First-principles data

Within optB88-vdW//r²SCAN+rVV10, the reaction N-H* + Ru(EtCp)2 → N-Ru(EtCp)* + EtCpH (Ru(EtCp)2 = bis(ethylcyclopentadienyl)ruthenium) on aminated m-HfO2(001) slab carrying bridge-bonded NH2 (3.8 nm⁻²) and bridge-bonded OH (3.8 nm⁻²) (1.06 nm² cell) (remark: not checked against measurements; the slab has a lower form) is found to have a reaction energy (from the separated reactants to the adsorbed products) of 0.64 eV, a reaction energy (from the separated reactants to the separated products) of 1.51 eV and a desorption energy of the gaseous product of 0.86 eV. Within optB88-vdW//r²SCAN+rVV10, the reaction Ru(tmm)(CO)3 → Ru(tmm)(CO)2* + CO* (Ru(tmm)(CO)3 = tricarbonyl(trimethylenemethane)ruthenium) at a full inhibitor layer of acetone (bound by acetone → C3H5O* + ½ H2; 4.4 per nm²) on clean (0001) facet of Ru (1.57 nm² cell) (remark: not checked against measurements; the inhibitors move aside, over an unknown barrier) is found to have a reaction energy (from the separated reactants to the adsorbed products) of -2.00 eV. Within optB88-vdW//r²SCAN+rVV10, the reaction C4H9S* + H2 → Et2S + H* at a full inhibitor layer of diethyl sulfide (bound by Et2S → C4H9S* + ½ H2; 2.7 per nm²) on clean (111) facet of Cu (1.48 nm² cell) (remark: r2SCAN+rVV10 missed its lab check on layers' densities and losses; other bonds change too) is found to have a reaction energy (from the separated reactants to the separated products) of 0.03 eV and a desorption energy of the gaseous product of 0.90 eV. The reaction [C2H3O2]* + CoCp(CO)2 → [C2H3O2]Co(C5H5)(CO)* + CO (CoCp(CO)2 = dicarbonyl(cyclopentadienyl)cobalt) at a full inhibitor layer of acetic acid (bound by AcOH + OH* → C2H3O2* + H2O; 3.4 per nm²), less one molecule per cell, on amorphous SiO2 surface bearing 4.1 OH groups per nm² (1.45 nm² cell) was studied in r²SCAN+rVV10 (remark: not checked against measurements; a structure isn't fully relaxed; one patch of a glass that a learned potential made; the slab has a lower form), where its reaction energy (from the separated reactants to the separated products) equals 1.21 eV. The reaction MoO2(acac)2 → MoO2(acac)* + acac* (MoO2(acac)2 = bis(acetylacetonato)dioxomolybdenum) on bare TiN(100) (1.78 nm² cell) was studied in optB88-vdW//r²SCAN+rVV10 (remark: not checked against measurements), where its reaction energy (from the separated reactants to the adsorbed products) equals -4.54 eV. The reaction HfCl4 → HfCl3* + Cl* at a full inhibitor layer of aniline (bound by aniline → C6H6N* + ½ H2; 2.7 per nm²) on clean (110) facet of W (1.48 nm² cell) was studied in r²SCAN+rVV10 (remark: not checked against measurements), where its reaction energy (from the separated reactants to the adsorbed products) equals -1.32 eV.